Computed values

crystal & space group & system & method & remark & result \\
\hline
C15 HfCo2 & Fd-3m & - & PBEsol & - & net magnetization 0.09 μB/atom \\
C10H10I4N2Pt & C2/m & - & r2SCAN+D3(BJ) & - & atomic volume 14.4 Å³/atom \\
InGaAlN3 & P3m1 & - & PET-MAD-S 1.6 (machine-learned potential) & without LO-TO splitting & ω$_{max}$(Γ) 766 cm^-1 \\
monoclinic Sc2SSeTe & Pm & - & MVS & - & hole eff. mass (directional harmonic avg.) 0.439 m0 \\
CaScSb2 & I4/mmm & +2.4% biaxial strain in the (001) plane & LDA & doubtful & energy relative to the unstrained structure 8.486 meV per atom \\
Cs$_{2}$BaZn$_{2}$S$_{4}$ & No. 12 & in the Cs$_{2}$BaZn$_{2}$Se$_{4}$ lattice & SevenNet-0+D3(BJ) (machine-learned potential) & - & bulk modulus 17 GPa \\
Cr5Ga2C3 & R-3m & at 8 GPa & r2SCAN & - & density of electronic states g(E) within roughly 0.2 eV on either side of the Fermi level 0.877 states/eV per atom \\
RhPt2Cu4Ni & I4/mmm & -1% biaxial strain in the (001) plane & r2SCAN & - & unit-cell parameter a 5.261 Å; unit-cell parameter c 7.325 Å; mass density 13.20 g/cm³; mean nearest-neighbor separation 2.610 Å; minimum distance from Cu to its nearest neighbors 2.610 Å; first-shell Cu bond distance (max.) 2.630 Å \\
MnCN$_{2}$ & No. 194 & - & HSE06 & not the ground state & net magnetization 1.25 μB/atom \\
beta-Sn & - & uniaxially strained by +2.4% along [001], zero transverse strain & PBEsol+D3 & - & density of electronic states g(E) within roughly 0.2 eV on either side of the Fermi level 0.496 states/eV per atom; average electron speed at the Fermi level 12.11 10⁵ m/s \\
C$_{12}$H$_{14}$Ru & No. 19 & pressurized to 1.5 GPa & HSE06+D3(BJ) & - & calculated minimum vertical band gap 4.171 eV \\
Na$_{2}$NiPbO$_{4}$ & No. 10 & - & PBEsol & - & atomic volume 11.9 Å³/atom \\